Calculated properties

Task: estimate the r2SCAN+rVV10 result for NbSe3 (P21/m).
Answer: root-mean-square displacement of Nb along one axis at 298 K 0.077 Å and root-mean-square displacement of Se along one axis at 298 K 0.087 Å

Task: estimate the r2SCAN meta-GGA result for KBS2O8 (P4/ncc).
Answer: root-mean-square displacement of K along one axis at 298 K 0.137 Å, root-mean-square displacement of B along one axis at 298 K 0.100 Å, root-mean-square displacement of S along one axis at 298 K 0.096 Å and root-mean-square displacement of O along one axis at 298 K 0.118 Å

Q: What does r2SCAN meta-GGA give for beta-MnS?
A: The root-mean-square displacement of Mn along one axis at 298 K is 0.122 Å and the root-mean-square displacement of S along one axis at 298 K is 0.115 Å.

Q: What does r2SCAN meta-GGA give for TiMnCoSi (F-43m)?
A: The root-mean-square displacement of Ti along one axis at 298 K is 0.053 Å, the root-mean-square displacement of Mn along one axis at 298 K is 0.051 Å, the root-mean-square displacement of Co along one axis at 298 K is 0.054 Å and the root-mean-square displacement of Si along one axis at 298 K is 0.059 Å.

Task: estimate the r2SCAN meta-GGA result for ordered In1.5Al0.5O3 (R-3).
Answer: root-mean-square displacement of In along one axis at 298 K 0.061 Å, root-mean-square displacement of Al along one axis at 298 K 0.063 Å and root-mean-square displacement of O along one axis at 298 K 0.071 Å

Task: estimate the r2SCAN meta-GGA result for La6CrGe2S14 (P1).
Answer: root-mean-square displacement of La along one axis at 298 K 0.090 Å, root-mean-square displacement of Cr along one axis at 298 K 0.112 Å, root-mean-square displacement of Ge along one axis at 298 K 0.087 Å and root-mean-square displacement of S along one axis at 298 K 0.096 Å

Q: What does r2SCAN meta-GGA give for La3LuBeS7 (P63)?
A: The root-mean-square displacement of La along one axis at 298 K is 0.098 Å, the root-mean-square displacement of Lu along one axis at 298 K is 0.085 Å, the root-mean-square displacement of Be along one axis at 298 K is 0.104 Å and the root-mean-square displacement of S along one axis at 298 K is 0.095 Å.

Task: estimate the r2SCAN+U+rVV10 result for TlMo2O2Cl7 (Pmmn).
Answer: root-mean-square displacement of Tl along one axis at 298 K 0.205 Å, root-mean-square displacement of Mo along one axis at 298 K 0.131 Å, root-mean-square displacement of O along one axis at 298 K 0.172 Å and root-mean-square displacement of Cl along one axis at 298 K 0.162 Å

Task: estimate the r2SCAN meta-GGA result for M'-fergusonite EuTaO4.
Answer: root-mean-square displacement of Eu along one axis at 298 K 0.063 Å, root-mean-square displacement of Ta along one axis at 298 K 0.057 Å and root-mean-square displacement of O along one axis at 298 K 0.078 Å

Q: What does r2SCAN meta-GGA give for beryl (Be3Al2Si6O18)?
A: The root-mean-square displacement of Be along one axis at 298 K is 0.074 Å, the root-mean-square displacement of Al along one axis at 298 K is 0.060 Å, the root-mean-square displacement of Si along one axis at 298 K is 0.055 Å and the root-mean-square displacement of O along one axis at 298 K is 0.079 Å.

Q: What does r2SCAN meta-GGA give for Er2Y5Pd2Te2 (Imm2)?
A: The root-mean-square displacement of Er along one axis at 298 K is 0.103 Å, the root-mean-square displacement of Y along one axis at 298 K is 0.096 Å, the root-mean-square displacement of Pd along one axis at 298 K is 0.120 Å and the root-mean-square displacement of Te along one axis at 298 K is 0.091 Å.

Q: What does r2SCAN meta-GGA give for WPt2 (Immm)?
A: The root-mean-square displacement of W along one axis at 298 K is 0.054 Å and the root-mean-square displacement of Pt along one axis at 298 K is 0.054 Å.